Computed values

* Ru(dmbd)(CO)3 adsorbed on Ru(0001) precovered with 7.5 O per nm², 1.59 nm² cell, dmbd: 2,3-dimethylbutadiene: rev-vdW-DF2 (remark: this method missed its lab check on clean surfaces; an adsorbed state may be short-lived; a ligand is bound by another atom than usual) change in adsorption energy relative to the clean surface (positive = weaker binding) 1.32 eV
* Cp adsorbed on Mo(110) precovered with 11.4 O per nm², 1.75 nm² cell: optB88-vdW//rev-vdW-DF2 (remark: the same calculation in rev-vdW-DF2 missed its lab check on clean surfaces; the layer has a lower arrangement that the search missed; the clean surface's cell may differ in width) change in adsorption energy relative to the clean surface (positive = weaker binding) 0.80 eV
* Rh(acac) adsorbed on Rh(111) precovered with 2.5 I per nm², 1.57 nm² cell, acac: acetylacetonate: r2SCAN+rVV10//rev-vdW-DF2 (remark: the same calculation in rev-vdW-DF2 missed its lab check on clean surfaces; the slab's lower magnetic state isn't used; the clean surface's cell may differ in width) change in adsorption energy relative to the clean surface (positive = weaker binding) -0.25 eV